Simulation summary

Within r2SCAN, LaCdPS [#166] (+5.4% [0001]/[1-100] shear strain) is found to have a harmonic mean of the directional hole effective masses of 0.786 m_e, an energy difference ΔE with respect to the unstrained lattice of 7.212 meV per atom and a shear stress of 1.711 GPa.
Ti2ZnGa3 [#65] (-1.5% [100] uniaxial strain, lateral dimensions fixed) was studied in r2SCAN, where its average distance from each atom to its closest neighbor equals 2.671 Å, its shortest Ti nearest-neighbour distance equals 2.674 Å and its longest Ti bond length in the first coordination shell equals 2.903 Å.
CrFCl2 [#71] was studied in PBEsol+DMFT, where its max. long-lived d moment (PM state) equals 3.009 Bohr magnetons and its largest instantaneous d-electron local moment equals 3.146 Bohr magnetons.
LuPt2Al2 [#129] (+2% [110] uniaxial strain, lateral dimensions fixed) was studied in r2SCAN, where its average distance from each atom to its closest neighbor equals 2.602 Å, its shortest Al nearest-neighbour distance equals 2.434 Å and its longest Al bond length in the first coordination shell equals 2.542 Å.
Within CAM-B3LYP, wurtzstannite Cu2HgGeS4 is found to have a calculated band gap Eg of 4.0 eV. In experiments on it, the band gap is 1.6 eV (high-temperature orthorhombic).
Within HISS, Co3Zn2B2 [#65] (spins antiparallel between neighbouring (001) planes) (remark: doubtful: the cell isn't fully relaxed) is found to have a net magnetization of 0.0 Bohr magnetons per atom.
TaTiVMo5 [#107] was studied in r2SCAN+SOC, where its E_form equals -0.1 eV atom⁻¹.
Sc2GeO5 [#15] (uniaxial strain ε = -2% along [010]) was studied in rigid-ion Morse (force field), where its energy difference ΔE with respect to the unstrained lattice equals 3.036 meV per atom and its uniaxial stress σ (positive in tension) equals -3.851 GPa.
Cr2B [I4/mcm] (+2% uniaxial strain along [001], other dimensions held) was studied in HSE06, where its density of states within about 0.2 eV of the Fermi energy equals 0.390 states/eV per atom, its energy difference ΔE with respect to the unstrained lattice equals 6.263 meV per atom and its uniaxial stress σ (positive in tension) equals 10.50 GPa.
Within HSE06, molybdenum monoboride [#141] (uniaxial strain ε = -3% along [001]) is found to have a calculated band gap Eg of 0.0 eV. Experimentally, unstrained MoB (α, I41/amd) has a band gap of 0 eV (metallic, no gap).
Within PBEsol, chalcopyrite copper aluminum diselenide [#122] is found to have a me* of 0.11 m_e.
Within r2SCAN, NaBaTiBiO6 [#216] (under biaxial strain of +1% in the (001) plane) (remark: doubtful) is found to have a me* of 0.34 m_e.
Ba2Al2O5 [P4/mmm] (at 20 GPa) was studied in r2SCAN, where its Voigt–Reuss–Hill shear modulus equals 109.6 GPa, its E_Hill equals 282.2 GPa, its elastic constant C11 equals 325.6 GPa, its elastic constant C12 equals 230.6 GPa and its elastic constant C13 equals 132.8 GPa.
Within r2SCAN, Pt5GaAs [#123] is found to have a density of states within about 0.2 eV of the Fermi energy of 0.153 states/eV per atom.
Within r2SCAN, CeAs5 [P21/m] (at 3 GPa) is found to have a density of states within about 0.4 eV of the Fermi energy of 0.695 states/eV per atom and a largest local spin magnetic moment μ_spin of 0.711 Bohr magnetons.
Within HSE06, a nanosheet of CrAsS4 is found to have a calculated band gap Eg of 0.0 eV.
Within HSE06, platinum(II) sulfide [#84] (under biaxial strain of +1% in the (100) plane) is found to have a unit-cell edge length c of 6.659 Å, a density of 10.98 g/cm^3, an average distance from each atom to its closest neighbor of 2.324 Å, a shortest Pt nearest-neighbour distance of 2.308 Å, a longest Pt bond length in the first coordination shell of 2.355 Å and a strain perpendicular to the (100) plane of -1.020 %. Experimentally, unstrained PtS (cooperite, P42/mmc) has a density of 10.254 g/cm³ (X-ray).
Within PBEsol, CaMg2CdTe3Se [#1] is found to have a me* of 0.30 m_e.
Within r2SCAN, MgZr2ScRu2 [#139] is found to have an E_form of -0.5 eV atom⁻¹.
C6H5FN2O2 [#14] was studied in LDA, where its calculated band gap Eg equals 2.2 eV.
Within r2SCAN, Mo2Ru3Ni3 [#187] is found to have a density of states within about 0.2 eV of the Fermi energy of 0.771 states/eV per atom.
Ti2Pd2Co2ZnAl [#115] was studied in SevenNet-0 (machine-learned potential), where its V/N equals 14 Å^3/atom.
FeBr3 [R-3] (at 2 GPa) was studied in rVV10, where its V/N equals 25 Å^3/atom.
Hf3Pt2NiAl3 [#189] (uniaxial strain ε = +2.4% along [0001]) was studied in r2SCAN, where its V/N equals 17 Å^3/atom.